- LiSnTe2 (R-3m): r²SCAN bulk modulus B_0 35 GPa
- LuGa2 (Cmmm): r²SCAN ΔH_f -0.53 eV atom⁻¹
- V5S4 (I4/m): GGA-PBEsol magnetic moment 0.00 Bohr magnetons per atom
- Ba4ZrN4 (P-1), neutral N monovacancy (V(N)): r²SCAN M_tot(with vacancy) − M_tot(pristine) 1 μB
- Cu2Ga2Te3Se (C2): HSE06+D3 ΔH_f -0.40 eV atom⁻¹
- Zn4Si2O7(OH)2·H2O(110) surface (Imm2): r2SCAN+rVV10 (remark: from the mean of two faces 0.5 eV apart) χ (semilocal DFT) 3.65 eV, ionisation potential from a semi-local functional 7.42 eV
- Ti5Te4 (I4/m): r2SCAN+rVV10 G-modulus 30 GPa, tensile modulus 70 GPa
- chalcopyrite BeGeP2: HSE calculated energy band gap 1.61 eV
- MnNi2(113) surface (P4/mmm): r²SCAN r2SCAN E_ads(CH4, molecular) -0.07 eV
- GaAl8 (I4/mmm): r²SCAN G-modulus 37 GPa, tensile modulus 97 GPa
- ScInGaAlO6 (Pna2_1), non-spin-polarized: r²SCAN crystallographic density D_x 5.21 g/cm3, E_coh per atom 5.73 eV atom⁻¹
- Ba3Si2As4 (C2/c): DD-RSH-CAM calculated electronic band gap from the dielectric-dependent range-separated hybrid DD-RSH-CAM 1.47 eV
- Na2ZnSiSe4(100) surface (I-4): RPBE (remark: relaxed again to a c axis 8% longer than its try's) RPBE adsorption energy of H 1.27 eV
- Sr6N3Cl2F (P-3m1), gap: HSE06, wavelength: 589, thickness: 500: r²SCAN calculated Kane energy parameter of the lowest vertical band-to-band transition 0.54 eV
- V4SiC3 (P6_3/mmc): r²SCAN crystallographic density D_x 5.52 g/cm3, signed distance to the hull of all other phases (positive above) 66 meV per atom, E_coh per atom 6.34 eV atom⁻¹, electronic density of states at the Fermi level N(E_F) 0.71 per eV per atom
- LiLaBi (P6_3/mmc): r2SCAN+rVV10 crystallographic density D_x 7.30 g/cm3, signed distance to the hull of all other phases (positive above) 6 meV per atom, E_coh per atom 3.70 eV atom⁻¹, electronic density of states at the Fermi level N(E_F) 0.65 per eV per atom